Calculated properties

According to DFT (PBE), TiRe2 in I4/mmm, tetragonal has a net spin moment of 0.00 μB per atom.
According to DFT (PBE), Nb7Sb in P4/mmm, tetragonal has a shear modulus μ of 39 GPa and a Young's modulus of elasticity of 108 GPa.
At the r2SCAN meta-GGA level, Th9Ni2As9 in I4/mmm shows a density of 9.56 g/cm3, an energy above the lowest-energy combination of other phases of 84 meV/atom, a cohesive energy per atom of 5.81 eV/atom and a density of states at the Fermi level of 0.63 per eV per atom.
According to r2SCAN meta-GGA, Y2PdSi3(10-11) in P6/mmm, hexagonal has a WF of 3.22 eV.
At the DFT (PBEsol) level, Cu3Mg4HfO12 in Im-3, cubic shows a net spin moment of 0.15 μB per atom.
At the r2SCAN meta-GGA level, LiBe6H13 in C2/c, monoclinic shows a net spin moment of 0.00 μB per atom.
At the r2SCAN+rVV10 level, Na4SnSe4 in P-42_1c, tetragonal shows a shear modulus μ of 9.8 GPa and a Young's modulus of elasticity of 26 GPa.
According to HSE06+D3, K2GeBr6 in Fm-3m, cubic has a net spin moment of 0.00 μB per atom.